Simulation summary

formula & symmetry & system & functional & total magnetic moment per atom [μB per atom] \\
\hline
MnCuCo4Sn2 & P4/mmm & 2 + 2 superlattice & BLYP & 0.68 \\